Computed values

Formula, Symmetry, System, Theory, Surface energy γ [J m⁻²]
Co1 Fe2 Pt1 (103), P4/mmm, -, r2SCAN meta-GGA, 2.19
CuCr2S3Br, R-3m, (01-12) surface, r2SCAN+rVV10, 0.80
Pb3 Sn1 Te4 (110), P4/mmm, -, r2SCAN+rVV10, 0.31
Co2 Pd3 Sn4 Ti4 (102), P4_2/nmc, -, r2SCAN meta-GGA, 1.66
Hg1 K2 O6 Te2 (010), P-1, -, r2SCAN meta-GGA, 0.11
Al1 La1 O5 Tc1 (110), C2/c, -, r2SCAN meta-GGA, 1.32
Fe1 Ni7 (110), Fm-3m, -, r2SCAN meta-GGA, 2.56
La2 N3 Nb1 O3 Ti1 (01-15), R3, -, r2SCAN meta-GGA, 1.49